DFT results

With r2SCAN, we obtain for NiCo3 (Pm-3m) a n(Co 3d) per atom summed over filled states of 7.7, an occupied Co 3d band centre relative to EF of -3.03 eV, a n(Ni 3d) per atom summed over filled states of 8.8 and an occupied Ni 3d band centre relative to EF of -2.33 eV.
Calculations on AgY2La2 (I4/mmm) with r2SCAN yield a principal EFG component Vzz at the La site of -0.94 ×10²¹ V/m², an asymmetry parameter of the electric field gradient at La of 0.00, an absolute value of the nuclear quadrupole coupling constant of lanthanum of 4.67 MHz, a highest La NQR frequency of 1.00 MHz, a principal EFG component Vzz at the Y site of 2.78 ×10²¹ V/m² and an asymmetry parameter of the electric field gradient at Y of 0.00.
Calculations on Tl3AtF2 (P21/m) with r2SCAN+rVV10 shifted to the HSE06 gap yield a RI (long-wavelength limit) of 2.38, an electronic dielectric constant of 5.66, a real part of the complex refractive index at 589 nm of 2.58, a long-wavelength refractive-index anisotropy of 0.083, a birefringence Δn at 589 nm of 0.128 and an Abbe coefficient of 8.3.
Calculations on Yb2FeC4 (Ibam) with r2SCAN yield a net magnetization of 0.0 μB per atom.
Calculations on BaSi2-type strontium digermanide with r2SCAN yield an average Sr Bader charge of 1.43 e and an average Ge Bader charge of -0.72 e.
With r2SCAN+U, we obtain for Ir3CoSr4O12 (P-1) a DOS at the Fermi level of 0.15 per eV per atom.
Calculations on carbonyl diazide (Pnma) with r2SCAN+rVV10 yield an average C Bader charge of 1.93 e, an average O Bader charge of -1.22 e and an average N Bader charge of -0.12 e.
With r2SCAN, we obtain for ordered Sr0.5Ca0.5GaSn (P63/mmc) a L* value of 77, an a* coordinate in CIELAB color space of 1, a b* of -1 and a C* (CIELAB color) of 1.